Computed values

Crystal & Case & Theory & Remark & Reaction barrier referenced to the separately adsorbed reactants [eV] \\
\hline
reaction Mo(PhEt)* + O* → Mo(cyclo[C(CHCH3)CHCHCHCHCH])* + OH* on Mo(110) & PhEt: ethylbenzene & RPBE//rev-vdW-DF2 & - & 1.51 \\
reaction Ru(C6H6)(chd)* + O* → Ru(cyclo[CCHCHCHCHCH])(chd)* + OH* on Ru(0001) precovered with 5.0 O per nm² & 1.59 nm² cell, chd: 1,3-cyclohexadiene & optB88-vdW//rev-vdW-DF2 & the same calculation in rev-vdW-DF2 missed its lab check on clean surfaces' barriers; the barrier may be too high, as the path starts above the reactants' lowest state; a lower path, on which other bonds change too, may exist & 1.71 \\